Simulation summary

Calculations on BaYMn2O6 [P4/mmm] with PBEsol+U yield a DOS within ~0.2 eV of EF of 0.153 states/eV per atom, a near-EF spin polarization of 49.92 % and a maximum spin magnetic moment on a single atom of 2.716 μB. Calculations on Ti3S2Se4 [P3m1] with r²SCAN+D3(BJ) yield a DOS within ~0.2 eV of EF of 0.198 states/eV per atom. With DFT-r2SCAN, we obtain for Pt3Ni4Cu [I4/mmm] (under 10 GPa) a DOS within ~0.2 eV of EF of 1.092 states/eV per atom, a near-EF spin polarization of -69.87 % and a maximum spin magnetic moment on a single atom of 0.823 μB. Calculations on cubic Laves phase ZrCo2 with WC yield a DOS within ~0.2 eV of EF of 1.268 states/eV per atom. With DFT-HSE06, we obtain for MgAuSb [P63/mmc] a DOS within ~0.2 eV of EF of 0.162 states/eV per atom. With mBEEF, we obtain for T′-La2CuO4 [I4/mmm] a DOS within ~0.2 eV of EF of 0.107 states/eV per atom. Calculations on Hf2ZrGe2 [P4/mbm] with optB88-vdW yield a DOS within ~0.2 eV of EF of 0.735 states/eV per atom. With WC, we obtain for BaHgCu2P2 [P-3m1] a DOS within ~0.2 eV of EF of 0.263 states/eV per atom. Calculations on Pd5Ag4 [I4/m] with DFT-PBEsol yield a DOS within ~0.2 eV of EF of 0.620 states/eV per atom. With vdW-DF2, we obtain for FeNiSe2 [Pnnm] a DOS within ~0.2 eV of EF of 0.701 states/eV per atom, a near-EF spin polarization of -17.47 % and a maximum spin magnetic moment on a single atom of 2.099 μB. With DFT-r2SCAN, we obtain for ordered ScTe0.5S0.5 [R-3m] a DOS within ~0.2 eV of EF of 0.448 states/eV per atom and an average electron speed at the Fermi level of 2.846 10⁵ m/s. Calculations on Ni6ZnIn [P-6m2] (AFM stacking of FM (0001) layers) with optPBE-vdW yield a DOS within ~0.2 eV of EF of 1.627 states/eV per atom and a maximum spin magnetic moment on a single atom of 0.000 μB. With DFT-r2SCAN, we obtain for NbGeO4 [Cmmm] (biaxial ε∥ = +2%, (001) plane) a DOS within ~0.2 eV of EF of 0.241 states/eV per atom, a strain energy per atom of 11.26 meV per atom and a direction-averaged in-plane stress σip (positive for tension) of 8.812 GPa. Calculations on Pt2Si [P-62m] (+6.75% [1-100]/[0001] shear strain) with DFT (LDA) yield a DOS within ~0.2 eV of EF of 0.215 states/eV per atom. With DFT-PBEsol, we obtain for LaAlO [P4/nmm] a DOS within ~0.2 eV of EF of 0.555 states/eV per atom, a C11 of 91.90 GPa, a C12 of 37.56 GPa, a C13 of 37.86 GPa, a C33 of 118.8 GPa and a C44 of -4.90 GPa. Calculations on Mn3CoIn4 [P4/mmm] with DFT-PBEsol yield a DOS within ~0.2 eV of EF of 0.660 states/eV per atom, a near-EF spin polarization of -19.74 %, a maximum spin magnetic moment on a single atom of 2.935 μB, a magnetocrystalline anisotropy energy (MAE, easy axis positive) of 0.205 meV per atom, a MAE per unit volume (positive for easy-axis anisotropy) of 2.057 MJ/m³ and a local orbital moment on the most magnetic species of 0.021 μB. Calculations on Sb2InSn [P4/mmm] (-3% biaxial strain in the (001) plane, other dimensions held) with DFT (LDA) (remark: doubtful: the k-mesh, or the interpolation on it, may be too coarse) yield a DOS within ~0.2 eV of EF of 0.492 states/eV per atom and an average electron speed at the Fermi level of 9.125 10⁵ m/s. Calculations on Co3Ni2Si5 [P4/mmm] with mBEEF yield a DOS within ~0.2 eV of EF of 0.322 states/eV per atom, a near-EF spin polarization of -32.19 % and a maximum spin magnetic moment on a single atom of 0.911 μB. With r²SCAN+D3(BJ), we obtain for AlVSe4 [P2/m] (on the lattice of AlTaSe4) a DOS within ~0.2 eV of EF of 0.540 states/eV per atom, a near-EF spin polarization of 43.41 % and a maximum spin magnetic moment on a single atom of 1.010 μB. Calculations on VAu5Ag2 [I4/mmm] with DFT (LDA) yield a DOS within ~0.2 eV of EF of 0.711 states/eV per atom, a near-EF spin polarization of 51.68 %, a maximum spin magnetic moment on a single atom of 2.048 μB and a local orbital moment on the most magnetic species of 0.094 μB. With TM, we obtain for UCo2Ni2Sn [Imm2] (+3.6% biaxial strain in the (100) plane) (remark: doubtful: the average over energy may be far from the value at the Fermi level itself, and can even change the other way) a DOS within ~0.2 eV of EF of 1.231 states/eV per atom. With revTPSS, we obtain for MnCu3 [Pm-3m] (remark: not the ground state) a DOS within ~0.2 eV of EF of 0.621 states/eV per atom, an average electron speed at the Fermi level of 3.887 10⁵ m/s, a near-EF spin polarization of -57.99 % and a maximum spin magnetic moment on a single atom of 3.640 μB. Calculations on ZrPt2S2Se4 [P3m1] with r²SCAN+D3(BJ) yield a DOS within ~0.2 eV of EF of 0.109 states/eV per atom. With TM, we obtain for UIn3 [Pm-3m] (remark: not the ground state) a DOS within ~0.2 eV of EF of 0.607 states/eV per atom, an average electron speed at the Fermi level of 4.532 10⁵ m/s, a near-EF spin polarization of 29.54 % and a maximum spin magnetic moment on a single atom of 2.427 μB. As measured, UIn3 (Pm-3m) has an ordered moment of 1 μB (AuCu3 type, for U, neutron diffraction or Mössbauer). Calculations on NbPb2S5Se [P3m1] with r²SCAN+rVV10 yield a DOS within ~0.2 eV of EF of 0.348 states/eV per atom. Calculations on UNi2P2 [I4/mmm] (under uniaxial strain of +1.5% in the [110] direction) with DFT-PBEsol (remark: doubtful: the average over energy may be far from the value at the Fermi level itself, and can even change the other way) yield a DOS within ~0.2 eV of EF of 1.320 states/eV per atom. With DFT (LDA), we obtain for Mn4NiGa5 [P4/mmm] (on the lattice of Mn4NiAl5) a DOS within ~0.2 eV of EF of 0.517 states/eV per atom, a near-EF spin polarization of -26.13 % and a maximum spin magnetic moment on a single atom of 2.392 μB. Calculations on Ta3In2 [R-3m] (under 2 GPa) with LAK yield a DOS within ~0.2 eV of EF of 0.533 states/eV per atom. Calculations on ScIrCo2 [P4/mmm] with DFT (LDA) yield a DOS within ~0.2 eV of EF of 1.332 states/eV per atom and an average electron speed at the Fermi level of 2.812 10⁵ m/s. With LAK, we obtain for HfNb3Si2Ge2 [Pm] (+3.6% [001]/[010] shear strain) a DOS within ~0.2 eV of EF of 0.498 states/eV per atom. Calculations on In3GaAs3P [P4/mmm] (biaxial ε∥ = +1.2%, (001) plane) with DFT-r2SCAN yield a DOS within ~0.2 eV of EF of 0.539 states/eV per atom, a strain energy per atom of 3.178 meV per atom and a direction-averaged in-plane stress σip (positive for tension) of 1.956 GPa. Calculations on V2CrRuN4 [P3m1] with r²SCAN-L yield a DOS within ~0.2 eV of EF of 0.637 states/eV per atom.